Computed values

wurtzite AlP (P63mc), neutral P vacancy, 36-atom cell, Al-rich by r²SCAN (remark: doubtful: it includes the strain energy of another functional's geometry) → defect formation energy 3.24 eV
YScGaN3 (P3m1, No. 156), neutral N_i defect, referenced to the elemental phases, 24 atoms per supercell, biaxial ε∥ = -3% in (0001) by PET-OMat-S (machine-learned potential) → defect formation energy 3.53 eV
La2AgCuSb4 (P-4m2, No. 115), neutral v_Cu defect, relative to the pure elements, supercell of 32 atoms by PBE+D3 (remark: doubtful: it includes the strain energy of another functional's geometry) → defect formation energy 0.76 eV
In3GaPSb3 (Amm2), neutral Ga vacancy, 32-atom cell, from the pure elements by PBEsol (remark: doubtful) → defect formation energy 1.76 eV
Ga3Al4P7 (R3m), neutral Cu interstitial, 42-atom cell, from the pure elements by r²SCAN (remark: doubtful: it includes the strain energy of another functional's geometry) → defect formation energy 2.22 eV
Si2GeSn (Cm, No. 8), neutral Si_Sn defect (site 2 of 3), relative to the pure elements, supercell of 36 atoms by PET-OMAD-S (machine-learned potential) → defect formation energy -0.13 eV
CdInAlO4 (R3m), neutral O vacancy (site 3 of 4), 28-atom cell, from the pure elements by PBE → defect formation energy 5.21 eV
C40 CrSi2, neutral v_Cr defect, 27-atom cell, Cr-rich growth conditions by PBE → defect formation energy 2.72 eV
Zr3Cu2Zn (Fd-3m), neutral O interstitial, 24-atom cell, from the pure elements by PBE (remark: doubtful: it includes the strain energy of another functional's geometry) → defect formation energy -6.16 eV
SnSiC2 (P-4m2, No. 115), neutral v_Sn defect, relative to the pure elements, supercell of 32 atoms by PBEsol → defect formation energy 5.31 eV
Sc3Al2N5 (R-3m, No. 166), neutral v_Al defect, relative to the pure elements, supercell of 40 atoms by PET-OMat-S (machine-learned potential) → defect formation energy 7.53 eV
Co2NiSi6 (I4/mmm), neutral Si vacancy (next to 4 Co), 45-atom cell, from the pure elements by PBE → defect formation energy 2.28 eV
Sb3As (R-3m, No. 166), neutral As_i defect, (0001) biaxial strain ε = +1.5%, 32-atom cell, As-rich limit by PBE (remark: doubtful) → defect formation energy 1.40 eV
Mo2SSe3 (P3m1, No. 156), neutral v_S defect, relative to the pure elements, supercell of 24 atoms by rVV10 (remark: doubtful: it includes the strain energy of another functional's geometry) → defect formation energy 3.07 eV
Hf2GeSiO8 (I-4, No. 82), neutral Si_Hf defect (site 2 of 2), relative to the pure elements, supercell of 24 atoms by r²SCAN (remark: doubtful: it includes the strain energy of another functional's geometry) → defect formation energy 7.57 eV
Pb5Sb (R32, No. 155), neutral Pb_Sb defect, 24-atom cell, Pb-rich growth conditions by optB88-vdW (remark: doubtful: it includes the strain energy of another functional's geometry) → defect formation energy 0.29 eV
TaMo (Cmmm, No. 65), neutral v_Mo defect, 32-atom cell, Ta-rich growth conditions by PBE (remark: doubtful: it includes the strain energy of another functional's geometry) → defect formation energy 3.47 eV
GeSi3O8 (Cmmm, No. 65), neutral Ge_Si defect (site 1 of 2), relative to the pure elements, supercell of 24 atoms by revPBE (remark: doubtful: it includes the strain energy of another functional's geometry) → defect formation energy 3.31 eV
MgZn5O6 (P3m1, No. 156), neutral v_O defect (site 3 of 6), relative to the pure elements, supercell of 36 atoms by revPBE (remark: doubtful: it includes the strain energy of another functional's geometry) → defect formation energy 4.96 eV
Hf3Zr3Al2N2 (Amm2, No. 38), neutral Al_Hf defect (14-fold site), relative to the pure elements, supercell of 30 atoms by PBEsol → defect formation energy 1.60 eV
In3Cu5O4 (P2), neutral H interstitial, 24-atom cell, from the pure elements by r²SCAN (remark: doubtful: it includes the strain energy of another functional's geometry) → defect formation energy -0.06 eV
In6As5Sb (Pm), neutral In vacancy (site 5 of 6), 24-atom cell, from the pure elements by r²SCAN (remark: doubtful) → defect formation energy 3.72 eV
In2SeS (P3m1, No. 156), neutral v_In defect (site 3 of 4), relative to the pure elements, supercell of 32 atoms by PET-OMat-S+D3(BJ) (machine-learned potential) → defect formation energy 2.45 eV
MgZnSe2 (R-3m, No. 166), neutral v_Zn defect, relative to the pure elements, supercell of 28 atoms by LDA (remark: doubtful: it includes the strain energy of another functional's geometry) → defect formation energy 2.28 eV
SnSi5C6 (P3m1, No. 156), neutral C_i defect, relative to the pure elements, supercell of 36 atoms by PBE → defect formation energy 5.21 eV
Sn4S5Se3 (Cm, No. 8), neutral v_Se defect (site 2 of 3), relative to the pure elements, supercell of 24 atoms by SCAN (remark: doubtful: it includes the strain energy of another functional's geometry) → defect formation energy 1.38 eV
HfSe2, neutral Hf vacancy in a sheet, 36-atom cell, Hf-rich by LDA (remark: doubtful: it includes the strain energy of another functional's geometry) → defect formation energy 7.19 eV
Hf2ZrSe5Te, neutral Te_Se defect (site 3 of 5) in a sheet, relative to the pure elements, supercell of 27 atoms by PBEsol → defect formation energy 0.79 eV
MgZnO2 (R-3m, No. 166), neutral Mg_Zn defect, relative to the pure elements, supercell of 28 atoms by PET-OMat-S (machine-learned potential) → defect formation energy -2.85 eV
SbTe2 (P-3m1, No. 164), neutral Te_Sb defect, 27-atom cell, Te-rich growth conditions by MACE-MPA-0 (machine-learned potential) (remark: doubtful: it relaxed to a cell whose proportions differ from the given one's by over 8%) → defect formation energy -0.04 eV
Au (I4/mmm, No. 139), neutral v_Au defect, referenced to the elemental phases, 27 atoms per supercell, biaxial ε∥ = +1.6% in (001) by EAM (force field) → defect formation energy 1.19 eV; vs experiment: Au (Fm-3m): vacancy formation energy = 0.94 eV (monovacancy formation enthalpy, quenching)
HfTiZr2O8 (I-42m, No. 121), neutral v_Zr defect, relative to the pure elements, supercell of 24 atoms by SevenNet-l3i5 (machine-learned potential) → defect formation energy 15.47 eV